DFT results

ZnRuO4 (space group P2/c)
functional: r2SCAN+DMFT at 600 K
relative DMFT spectral weight of the magnetic ions at the poorer gap edge (taken as 0 for no gap or a gap set by a wide band): 0.00 %

KLiBeF4 (space group P63)
functional: diffusion Monte Carlo on cohesion (with LDA's fixed nodes)
E_coh (DMC): 4.72 eV atom⁻¹

G-phase Ta6Fe16Si7 (space group Fm-3m)
functional: DFT-r2SCAN
modulus of elasticity in shear: 98 GPa
Young modulus: 252 GPa

In₂Cs₂As₂O (space group C2/m, no. 12)
functional: DFT-HSE06
calculated bandgap energy: 1.76 eV